First-principles data

With r2SCAN+rVV10, we obtain for the etch step (*N)2(*NH)SiH + HF(g) + H2O(g) → (*N)2SiHF···*NH2 + H2O(g) (HF adding across the Si-N back bond (to *NH), with H2O as the proton's relay) on β-phase Si3N4(0001) with 6.0 Si-H and 6.0 NH per square nanometre (cell area 1.50 nm²) (remark: not checked against measurements) a co-adsorption energy of both molecules before reaction (negative if bound) of -1.05 eV, a reaction energy (from the separated reactants to the separated products) of -0.01 eV, a reaction energy (from the separated reactants to the adsorbed products, before desorption) of -0.44 eV and a desorption energy of the gaseous product of 0.43 eV.
Calculations on the reaction O-Ni(C5H5)* + H2O + H2O → O-Ni(OH)* + CpH + H2O (co-reactant's ligand exchange; following O-H* + NiCp2 → O-Ni(C5H5)* + CpH; the grafted Ni is bonded to one O of the surface) on hydroxylated α-cristobalite SiO2(101) with 4.9 single silanols per nm² (1.63 nm² supercell) with HSE06-D3(BJ)//r2SCAN+rVV10 (remark: not checked against measurements) yield a co-adsorption energy of both molecules before reaction (negative if bound) of -1.68 eV, a reaction energy (from the separated reactants to the separated products) of 0.70 eV, a reaction energy (from the separated reactants to the separated products, at the best site found) of 0.63 eV, a reaction energy (from the separated reactants to the adsorbed products, before desorption) of 0.03 eV and a desorption energy of both gaseous products of 0.68 eV.